Q: What does r²SCAN give for Sn2HfSc3C2 (P3m1, no. 156)?
A: The nearest neighbours (Hf–C) is 2.26 Å, the nearest neighbours (Sc–C) is 2.28 Å, the nearest neighbours (Hf–Sn) is 3.09 Å and the nearest neighbours (Sc–Sn) is 3.12 Å.

Task: estimate the r²SCAN result for Pt2Fr3O4 (Cmcm, no. 63).
Answer: nearest neighbours (Pt–O) 2.01 Å and nearest neighbours (Fr–O) 3.00 Å

Q: What does r²SCAN give for Al4ZnAu3Sr2 (P-4m2, no. 115)?
A: The nearest neighbours (Au–Al) is 2.59 Å, the nearest neighbours (Zn–Al) is 2.61 Å and the nearest neighbours (Sr–Al) is 3.38 Å.

Task: estimate the r²SCAN result for Al2Au3Sr3 (Cmcm, no. 63).
Answer: nearest neighbours (Au–Al) 2.61 Å and nearest neighbours (Sr–Au) 3.17 Å

Task: estimate the r²SCAN result for ZnPt2Pd4 (C2/m, no. 12).
Answer: nearest neighbours (Pd–Pt) 2.72 Å, nearest neighbours (Pd–Pd) 2.73 Å and nearest neighbours (Pd–Zn) 2.73 Å

Task: estimate the r²SCAN result for Tl2Ge2O7 (Fd-3m).
Answer: nearest neighbours (Ge–O) 1.90 Å and nearest neighbours (Tl–O) 2.15 Å

Task: estimate the r²SCAN result for Rb3CmV2O8 (P-3m1, no. 164).
Answer: nearest neighbours (V–O) 1.65 Å, nearest neighbours (Cm–O) 2.33 Å and nearest neighbours (Rb–O) 2.72 Å

Task: estimate the r2SCAN+rVV10 result for RbAcSe2 (R-3m).
Answer: nearest neighbours (Ac–Se) 3.13 Å and nearest neighbours (Rb–Se) 3.49 Å

Task: estimate the r2SCAN+rVV10 result for Ba5As3 (C2/m, no. 12).
Answer: nearest neighbours (Ba–As) 3.22 Å

Q: What does r2SCAN+U+rVV10 give for PdNiCl6 (P-31c, no. 163)?
A: The nearest neighbours (Pd–Cl) is 2.33 Å and the nearest neighbours (Ni–Cl) is 2.39 Å.

Task: estimate the r2SCAN+rVV10 result for SbSCl (Pnma, no. 62).
Answer: nearest neighbours (Sb–S) 2.49 Å and nearest neighbours (Sb–Cl) 2.80 Å

Q: What does r²SCAN give for NbZrGe (Pnma, no. 62)?
A: The nearest neighbours (Nb–Ge) is 2.66 Å and the nearest neighbours (Zr–Ge) is 2.80 Å.